Computed values

clean TiN(100) vs. amorphous Si3N4 (4.3 NH2/nm², 4.3 NH/nm²), initial uptake of RuO4 after the inhibitor benzotriazole (100 Pa; a full layer wherever it stays), precursor at 10 Pa / transition-state theory on optB88-vdW//r2SCAN+rVV10 (no better than guessing on published processes) (remark: r2SCAN+rVV10 missed its lab check on sticking probabilities; first steps on ideal surfaces, not a film's selectivity; one patch of a glass that a learned potential made; the limits are for a further step that takes 1 s or no time; the slab has a lower form; this approach missed its lab check on selectivity; uptake on Si3N4 may be too low; uptake on TiN(100) is rough) / lower-bound estimate of the decadic logarithm of the uptake-rate ratio of TiN(100) to Si3N4 at 350 °C -0.2 / upper bound of the log10 uptake-rate ratio of TiN(100) to Si3N4 at 350 °C 1.8